DFT results

Fe$_{4}$LaSi$_{12}$ (Im$\bar{3}$) by r2SCAN meta-GGA (remark: the magnetic order is undecided) => net magnetization 0.00 μ_B/atom
W$_{2}$LuRbO$_{8}$ (I$\bar{4}$) by HSE06 hybrid DFT => net magnetization 0.00 μ_B/atom
TaUO$_{5}$ (Pma2) by r²SCAN+rVV10 => net magnetization 0.00 μ_B/atom
Ni$_{3}$BH$_{2}$ (Cmcm) by r2SCAN meta-GGA => net magnetization 0.00 μ_B/atom